Computed values

Crystal; System; Theory; Remark; Result
(OH + H)/Si(100)-(2×1) with one pair on every dimer and all pairs oriented alike along the row; "band of the antisymmetric C-H stretch of CH2 bonded to C and N (mixed with the antisymmetric C-H stretch of CH3 bonded to N; the higher in wavenumber of 2 such; one mode per cell) at the reacting site after the step O-H* + Hf(NEtMe)4 → O-Hf(NEtMe)3* + HNEtMe, cell covering 1.2 square nanometres"; r2SCAN+rVV10; the product may have lower forms; "ω_harm 2997 cm-1; anharmonicity-corrected wavenumber (Morse model) 2864 cm-1; harmonic frequency with H replaced by D 2221 cm-1"
(101) surface of α-cristobalite SiO2 with 4.9 Q³ silanols/nm²; "band of the Si-O stretch of OH bonded to Si (mixed with the bend of OH bonded to Si; motion of the slab's own bonds; 3 modes per cell) at the reacting site before the step Hf-O-H* + HfCl4 → Hf-O-HfCl3* + HCl (earlier: HfCl4 binds at O-H and loses Cl as HCl, then H2O replaces the grafted group's Cl with OH, releasing HCl (three times)), cell covering 1.6 square nanometres"; rev-vdW-DF2; such values missed their lab check in r2SCAN+rVV10; intensity-weighted mean harmonic frequency 911 cm-1
β-Si3N4(0001) with 6.0 NH2/nm² and 6.0 NH/nm²; "band of the symmetric Si-N stretch of NH bonded to two Si (mixed with the rock of CH3 bonded to Si; symmetric Si-C stretch of CH3 bonded to Si; one mode per cell) at the reacting site after the step N-H* + SiMe2(NMe2)2 → N-SiMe2(NMe2)* + HNMe2, cell covering 1.5 square nanometres"; rev-vdW-DF2; "such values missed their lab check in r2SCAN+rVV10; the product may have lower forms; less sure, as it couples to atoms that were held"; ω_harm 687 cm-1